Computed values

* tetragonal TiZr3HfN5 (I4mm, No. 107), O at the N position (O_N) (next to 1 Hf, 1 Ti and 4 Zr), 4% O substitution: HSE06 density of states within about 0.4 eV of the Fermi energy 0.304 states/eV per atom
* rhombohedral Ca7SrN4H4 (R3m, No. 160): PET-OMAD-S (machine-learned potential) bulk modulus B 55 GPa
* half-Heusler PdMgSb (F-43m, No. 216), (110) surface, 6.6 Å thin film: r2SCAN density of states within about 0.2 eV of the Fermi energy 0.659 states/eV per atom
* BeInAlSe4 (I-4), neutral Be vacancy, 56-atom cell: TM calculated largest spacing between adjacent energy levels near the Fermi level 0.784 eV, calculated occupied-unoccupied gap 0.784 eV
* orthorhombic Al2Ca2O5 (Fmmm, No. 69), Ga at the Al position (Ga_Al) (4-fold site), 1/8 substitution: HSE06 calculated largest spacing between adjacent energy levels near the Fermi level 4.911 eV, calculated occupied-unoccupied gap 4.911 eV
* Hf4Nb2TiC7 (Imm2): TM density of states within about 0.4 eV of the Fermi energy 0.247 states/eV per atom
* tetragonal Mo7Ti (P4/mmm, No. 123), neutral Mo on the Ti site (Mo_Ti), 32-atom supercell, Ti-rich conditions: r2SCAN E_f 0.7 eV
* triclinic In4SeS3 (P1, No. 1): r2SCAN+D4 calculated VBM–CBM gap 1.5 eV
* Mg5Pd4Sn (P4/mmm), (110) surface, 6.6 Å film: BEEF-vdW calculated VBM–CBM gap 0.0 eV
* tetragonal Al2Ag2La (I4/mmm, No. 139): HSE06 density of states within about 0.4 eV of the Fermi energy 0.495 states/eV per atom
* NbAu4 (I4/m), (101) surface, 10.5 Å film: r2SCAN+D3(BJ)+SOC (remark: doubtful: it includes the strain energy of another functional's geometry) E_surf 1.9 J m-2
* tetragonal Ni4Co2FeMn (P4/mmm, No. 123): PBEsol density of states within about 0.4 eV of the Fermi energy 1.112 states/eV per atom, spin polarization P close to the Fermi level -6.72 %, largest single-site spin moment (m_max) 2.831 μ_B